Computed values

HSE06, of the electrons alone, at long wavelengths run on NaYO4 in Fddd, orthorhombic finished: birefringence = 0.186, refractive index = 1.698
r²SCAN, of the electrons alone, at long wavelengths run on RbTaP2O8 in C2/m, monoclinic finished: birefringence = 0.100, refractive index = 1.687